Computed values

In-Ga-Zn oxide (amorphous, 1:1:2 metal atomic ratio), Ga atom (neighbours O at 1.87, 1.91 and 1.91 Å; nearest metal Zn at 2.89 Å; 3.44 Å from the defect) with the most spin in its sphere at an O vacancy holding one H (charge 0; as H on metal; the missing O was bonded to 2 Ga and 1 Zn; nearest metals Ga at 1.5 Å, Zn at 2.0 Å, In at 3.0 Å, Zn at 3.2 Å and Zn at 3.3 Å) | LAK on r²SCAN geometries (remark: a learned potential made the glass; this form is never the stable one in HSE06) | s-projected atomic spin population (PAW sphere) 0.175 electrons | p-electron spin moment of the atom within its PAW sphere 0.118 electrons | d-orbital spin population in the atom's PAW sphere 0.003 electrons
GaSb in No. 216, compressive loading in the [111] direction, uniaxial stress state | r2SCAN | frequency of the softest non-translational phonon mode in a small supercell under 12% compressive strain (negative values denote imaginary modes) 0.78 THz | frequency of the softest non-translational phonon mode in a small supercell under 14% compressive strain (negative values denote imaginary modes) 0.38 THz
polar orthorhombic HfO2 in No. 29, (Ti_Hf + Y_Hf) complex, charge 0, spin 1/2, about C1 symmetry, nucleus: O with 2 Hf at 2.13 to 2.25 Å, 1 Ti at 2.15 Å and 1 O at 2.25 Å, with the most spin | PBEsol on HSE06 geometries (remark: a lower, rearranged state exists; the electron may be partly the host's own) | isotropic hyperfine parameter a for ¹⁷O -36.2 MHz | uniaxial hyperfine constant b of the oxygen-17 nucleus (A∥ = a + 2b) -74.1 MHz | ¹⁷O nuclear quadrupole coupling e²Qq/h -6.59 MHz | Voronoi spin population of the atom 0.484 electrons
antimony-doped 2H-WSe2 (P63/mmc) at a doping level of 6.7×10²⁰ atoms/cm³ (2.08% Se-site substitution), bulk layered compound, periodic impurities in the neutral charge state, lattice vectors from r2SCAN+rVV10 before doping, SOC off | TASK on r²SCAN+rVV10 geometries (remark: not checked against measurements) | hole Fermi energy Ev − EF of the undoped host at equal hole density in the rigid-band approximation 0.300 eV | g(EF) of the undoped host in the rigid-band model at equal hole concentration 5.4e+21 per eV per cm³
reaction of [WO(OH)3(H2O)2] with C2H2O4 in water to give [WO(C2O4)(OH)(H2O)2] and 2 H2O, ligand, in any protonation state: oxalate | ωB97M-V/C-PCM//B3LYP-D4 with no outer waters (remark: not checked against measurements, and ωB97M-V/SMD's mean absolute error on binding constants is 9.3 log units) | decadic logarithm of Keq at 25 °C 9.1
2×1-reconstructed (100) face of silicon with one hydrogen atom chemisorbed on every dimer atom, band of the antisymmetric C-H stretch of CH3 bonded to C (2 modes per cell) at the reacting site after the step Si-H* + Ru(EtCp)(dmpd) → Si-Ru(EtCp)* + Hdmpd (dmpd = 2,4-dimethylpentadienyl), cell area 1.2 nm² | rev-vdW-DF2 (remark: not checked against measurements; the product may have lower forms) | per-cell infrared absorption intensity for light polarized normal to the surface 4.1 km/mol
ZrC in Fm-3m, Li migration by the vacancy mechanism, on Zr's site, paired with a vacancy of Zr | r2SCAN (remark: this method missed its lab check) | extrinsic diffusion activation energy (fixed vacancy concentration) 1.89 eV
zinc-blende Si0.5Ge0.5, (Ga_Si + V_Si) complex, an ordered alloy, charge 0, spin 1/2, about C1 symmetry, nucleus: Si with 4 Ge at 2.39 to 2.42 Å, 6.0 Å from the atom with the most spin | DD-PBE0 on HSE06 geometries (remark: the isotropic part lacks core polarization) | isotropic part of the ²⁹Si hyperfine tensor -11.7 MHz | axial component b of the ²⁹Si hyperfine tensor (A∥ = a + 2b) -3.50 MHz
amorphous In-Zn oxide (In:Zn = 1:1), O atom (bonded to 4 Zn; 3.60 Å from the defect) at interstitial H (charge -1; as a hydroxyl; nearest metals Zn at 2.5 Å, Zn at 2.5 Å, In at 2.6 Å, In at 2.9 Å and In at 3.1 Å) | r2SCAN (remark: not checked against measurements; a learned potential made the glass; it may ionize in a larger cell; metals trap two of the electrons, and in HSE06 such forms are almost never as stable as charge +1; includes a lasting rearrangement of the glass; without the cell's charged background, about 0.2 eV higher per unit of positive charge; with the core hole its sign may differ) | O 1s XPS binding energy shift (initial-state approximation) referenced to the mean of all O sites in the defect-free film -0.07 eV | defect-induced initial-state shift in the O 1s binding energy of the same atom 0.00 eV
monoclinic ZrO2 in P21/c, Cl on O's site next to Ta on Zr's site, charge +1, spin 1/2, on the O site with 3 Zr at a mean 2.09 Å, about C1 symmetry, nucleus: Zr with 7 O at 2.04 to 2.32 Å, 4.0 Å from the atom with the most spin | PBEsol on HSE06 geometries (remark: not checked against measurements) | ⁹¹Zr nuclear quadrupole coupling constant (NQCC) -23.4 MHz
polar orthorhombic (Pca21) Hf0.5Zr0.5O2 with Se on 3.12% of the anion sites, stress-free, one quasi-random Hf16Zr16O62Se2 cell, lowest unconstrained path found for polarization reversal in 32 formula units | HSE06 on r²SCAN+rVV10 geometries | calculated band gap (at the transition state) 3.35 eV
In-Ga-Zn oxide (amorphous, 2:1:3 metal atomic ratio), O atom (bonded to 2 In, 1 Ga and 1 Zn; 3.65 Å from the defect) at interstitial H (charge +1; as a hydroxyl; nearest metals In at 2.5 Å, In at 2.7 Å, In at 2.8 Å, Zn at 2.9 Å and Zn at 3.1 Å) | HSE06 on r²SCAN geometries (remark: such values missed their lab check; a learned potential made the glass) | oxygen-17 quadrupolar coupling C_Q 1.43 MHz
3C-SiC in F-43m, interstitial Cr, charge +1, 5 unpaired electrons | PBEsol (partly with r²SCAN force constants) + T-matrix (remark: not checked against measurements; the defect's scattering is probably a little low; a charged defect's resonance can depend on the cell's size; leaves out scattering by the defect's spin or reorientation) | lowest phonon scattering resonance frequency (sharp or broad) from phase-shift analysis 7.1 THz
β-Si3N4(0001) surface with 6.0 OH and 6.0 NH groups per nm², etch step (*N)2(*NH)SiF + HF(g) + NH3(g) → (*N)2SiF2···*NH2 + NH3(g) (HF adding across the Si-N back bond (to *NH), with NH3 as the proton's relay), 1.50 nm² surface cell | ωB97M-V//r²SCAN+rVV10 (remark: not checked against measurements; a proton is already shared or passed in the adsorbed state; the surface is metastable, as it has a lower form) | total binding energy of the two co-adsorbed molecules before reaction (negative if bound) -1.32 eV
surface reaction HCOOH* → HCOO* + H* over Rh(111) in the presence of 1.3 adsorbed acac groups per nm², 1.57 nm² cell, acac: acetylacetonate | optB88-vdW//rev-vdW-DF2 (remark: not checked against measurements) | ΔE of reaction with adsorbates at infinite separation -0.64 eV
α-cristobalite SiO2(101) with 4.9 single silanols per nm², C atom (in C5H7NiO2; bonded to 3 H and C; one of 2 alike) of the adsorbed product of the step O-H* + Ni(acac)2 → O-Ni(acac)* + Hacac, coverage 0.61 per nm² | PBEsol ΔSCF on r²SCAN+rVV10 geometries (remark: not checked against measurements; the product may have lower forms) | core-level C 1s binding-energy shift (relative to C bonded to 3 H and C in gaseous Ni(acac)2) 0.18 eV